Calculated properties

Calculations on the product complex of the gas-phase oxygen transfer Mo(CH2CHCHCH2)2 + N2O → MoO(CH2CHCHCH2)2 + N2 (in the S = 1 spin state) with ωB97X-D3(BJ) yield a N–O separation for the bond that undergoes scission in the reaction of 3.32 Å, a nitrogen-oxygen bond order from Mayer analysis for the bond that the reaction breaks of 0.00, a d(Mo–O) for the bond formed by the reaction of 1.70 Å and a Mayer bond order for the molybdenum–oxygen bond established in the course of the reaction of 1.97.